LC-ωPBE-D3(BJ)/SMD//B3LYP-D4 gives the aqueous cleavage of the Si-N bond of Si(NH2)(OH)2-NHSiH3 (a cluster model of silicon nitride) by HF with H3PO4 (3 further explicit waters, etchant at 1 mol/L, its parts already together, associative path) (remark: this method missed its lab check; no saddle was found, so a constrained structure stands in for it) a free-energy change at 25 °C on going from the separated reactants to the sixth transition state (cleavage of the Si-N bond) of -31.0 kJ mol⁻¹.